Calculated properties

crystal & theory & remark & result \\
\hline
film of crystalline Pd on Al$_2$O$_3$, with 7 O/nm² at the interface & r2SCAN with HSE06 band edges & a learned potential made the glass; doubtful & hole barrier height 1.834 eV \\
film of cubic InSb (110) on trigonal ZrSe$_2$ (0001) & r2SCAN+rVV10 & - & work of separation W$_{sep}$ 0.22 J m-2; shortest nearest-neighbour distance across the interface 3.27 Å; potential step due to the interface dipole -0.51 eV \\
film of tetragonal CdSnP$_2$ (100) on tetragonal InGaAs$_2$ (001) [zincblende (100)], lattice match 3 & r2SCAN+rVV10 & - & smallest atom-to-atom distance between the two slabs 2.34 Å \\
Tl₂PtCl₆(111) on a CrGeTe₃(0001) substrate & r2SCAN+rVV10 & - & work of separation W$_{sep}$ 0.29 J m-2; shortest nearest-neighbour distance across the interface 3.59 Å; potential step due to the interface dipole 0.24 eV \\